Computed values

Zn substituting for Co (site 3 of 7) in FeCo7Ni2 in P3m1 (14.3% Zn) was studied in PBEsol+DMFT, where its largest lasting moment of a d shell in the paramagnet equals 1.592 μB and its largest instantaneous moment of a d shell equals 2.301 μB.
A slab model of the (100) surface of MgCdZn4O6 (~13 Å thick ({001} of the parent tetragonal lattice), outermost Zn replaced by Ni) was studied in PBEsol+DMFT, where its largest lasting moment of a d shell in the paramagnet equals 1.913 μB and its largest instantaneous moment of a d shell equals 1.935 μB.
Within PBEsol+DMFT, cubic Fe11Si5 in Pm-3m is found to have a largest lasting moment of a d shell in the paramagnet of 2.353 μB and a largest instantaneous moment of a d shell of 2.613 μB.
cubic TaFe2Sn in Fm-3m was studied in PBEsol+DMFT (remark: not the ground state), where its largest lasting moment of a d shell in the paramagnet equals 0.828 μB and its largest instantaneous moment of a d shell equals 1.850 μB.
Ba3Mn2WO9 in P-3m1 was studied in PBEsol+DMFT, where its largest lasting moment of a d shell in the paramagnet equals 3.924 μB and its largest instantaneous moment of a d shell equals 4.053 μB.
Ga substituting for Fe in L10 FePt in P4/mmm (1 in 16) was studied in PBEsol+DMFT, where its largest lasting moment of a d shell in the paramagnet equals 2.752 μB and its largest instantaneous moment of a d shell equals 2.933 μB.
Within PBEsol+DMFT, a slab model of the (10-10) surface of Rh2In2Sn (thickness: approx. 8 Å, indexing: ordered cell, substitution: Pb for outermost In) is found to have a largest lasting moment of a d shell in the paramagnet of 0.052 μB, a largest instantaneous moment of a d shell of 1.146 μB and a mass enhancement of the quasiparticles of 1.079.
Within PBEsol+DMFT, a slab model of the (110) surface of Ir2CoZn (about 8 Å thick, with iron in place of the outermost cobalt) is found to have a largest lasting moment of a d shell in the paramagnet of 2.387 μB and a largest instantaneous moment of a d shell of 2.648 μB.
tetragonal Ni5GeS2 in I4/mmm was studied in PBEsol+DMFT, where its largest lasting moment of a d shell in the paramagnet equals 0.097 μB, its largest instantaneous moment of a d shell equals 1.036 μB and its mass enhancement of the quasiparticles equals 1.369.
Zr substituting for Ca in CaCuO2 in P4/mmm (1 in 8) was studied in PBEsol+DMFT, where its largest lasting moment of a d shell in the paramagnet equals 0.097 μB and its largest instantaneous moment of a d shell equals 0.666 μB.
Fe substituting for Ir in IrCoSi in P4/nmm (1 in 8) was studied in PBEsol+DMFT, where its largest lasting moment of a d shell in the paramagnet equals 2.198 μB and its largest instantaneous moment of a d shell equals 2.493 μB.
rhombohedral AgNi2IO6 in R3 was studied in PBEsol+DMFT, where its largest lasting moment of a d shell in the paramagnet equals 1.664 μB and its largest instantaneous moment of a d shell equals 1.798 μB.
A neutral N vacancy (next to 6 Cr) in Hf4Cr2CN5 in P-3m1 (48-atom cell) was studied in PBEsol+DMFT, where its largest lasting moment of a d shell in the paramagnet equals 2.287 μB and its largest instantaneous moment of a d shell equals 2.679 μB.
The (010) surface of HNiOCl in R3m (4.9 Å film) was studied in PBEsol+DMFT, where its largest lasting moment of a d shell in the paramagnet equals 1.880 μB and its largest instantaneous moment of a d shell equals 1.913 μB.
Within PBEsol+DMFT, tetragonal Hf2NbMn3 in P4/mmm is found to have a largest lasting moment of a d shell in the paramagnet of 1.424 μB, a largest instantaneous moment of a d shell of 2.377 μB and a mass enhancement of the quasiparticles of 2.013.
Within PBEsol+DMFT, tetragonal CoNi3Cu2 in P4mm is found to have a largest lasting moment of a d shell in the paramagnet of 1.226 μB, a largest instantaneous moment of a d shell of 1.728 μB and a mass enhancement of the quasiparticles of 2.652.
Within PBEsol+DMFT, a 2D form of orthorhombic PdF4 in Cmce (2-layer-thick film) is found to have a largest lasting moment of a d shell in the paramagnet of 0.024 μB and a largest instantaneous moment of a d shell of 1.029 μB.
Pt substituting for Co (12-fold site) in YCo9Si2 in I41/amd (1 in 18) was studied in PBEsol+DMFT, where its largest lasting moment of a d shell in the paramagnet equals 0.408 μB and its largest instantaneous moment of a d shell equals 1.482 μB.
Within PBEsol+DMFT, trigonal RbFeO6I in P312 is found to have a largest lasting moment of a d shell in the paramagnet of 2.027 μB and a largest instantaneous moment of a d shell of 2.340 μB.
Within PBEsol+DMFT, Co at the Ni position in NiAl2O4 spinel (doped with 25% cobalt) is found to have a largest lasting moment of a d shell in the paramagnet of 2.863 μB and a largest instantaneous moment of a d shell of 2.886 μB.
Within PBEsol+DMFT, a neutral Ge vacancy in hexagonal SnCo3Ge2 in P6/mmm (calculated in a cell of 36 atoms) is found to have a largest lasting moment of a d shell in the paramagnet of 0.192 μB and a largest instantaneous moment of a d shell of 1.395 μB.
Within PBEsol+DMFT, tetragonal Ba2Fe2OS2F2 in I4/mmm is found to have a largest lasting moment of a d shell in the paramagnet of 3.806 μB and a largest instantaneous moment of a d shell of 3.834 μB.
Within PBEsol+DMFT, Al at the Co position in cubic NbRuCo4 in F-43m (on 1 of 16 sublattice sites) is found to have a largest lasting moment of a d shell in the paramagnet of 0.561 μB and a largest instantaneous moment of a d shell of 1.749 μB.
Al at the Mn position in tetragonal BaMn2PAs in I4mm (on 1 of 10 sublattice sites) was studied in PBEsol+DMFT, where its largest lasting moment of a d shell in the paramagnet equals 3.802 μB and its largest instantaneous moment of a d shell equals 3.913 μB.
monoclinic V5Mn6Ga in C2/m was studied in PBEsol+DMFT, where its largest lasting moment of a d shell in the paramagnet equals 0.619 μB and its largest instantaneous moment of a d shell equals 2.135 μB.
Neutral antisite Co on the Hf sublattice in cubic YHfCo4 in F-43m (calculated in a cell of 24 atoms) was studied in PBEsol+DMFT, where its largest lasting moment of a d shell in the paramagnet equals 1.427 μB and its largest instantaneous moment of a d shell equals 1.765 μB.
Within PBEsol+DMFT, bcc Fe in Im-3m is found to have a largest lasting moment of a d shell in the paramagnet of 1.901 μB and a largest instantaneous moment of a d shell of 2.421 μB.
Within PBEsol+DMFT, a (100) slab of cubic Rb2MnHgCl6 in Fm-3m (14.4 Å thin film) (remark: not the ground state) is found to have a largest lasting moment of a d shell in the paramagnet of 4.830 μB and a largest instantaneous moment of a d shell of 4.848 μB.
Within PBEsol+DMFT, Co5Ag3 in P3m1 is found to have a largest lasting moment of a d shell in the paramagnet of 1.590 μB and a largest instantaneous moment of a d shell of 1.860 μB.
Re at the Co position in L12 CoPt3 (on 1 of 8 sublattice sites) was studied in PBEsol+DMFT, where its largest lasting moment of a d shell in the paramagnet equals 1.807 μB and its largest instantaneous moment of a d shell equals 1.990 μB.
Within PBEsol+DMFT, Pt at the Ni position in tetragonal Ir4NiCuGa2 in P4/mmm (on 1 of 4 sublattice sites) is found to have a largest lasting moment of a d shell in the paramagnet of 0.388 μB and a largest instantaneous moment of a d shell of 1.075 μB.
Within PBEsol+DMFT, hexagonal FeGe is found to have a largest lasting moment of a d shell in the paramagnet of 1.022 μB and a largest instantaneous moment of a d shell of 1.919 μB.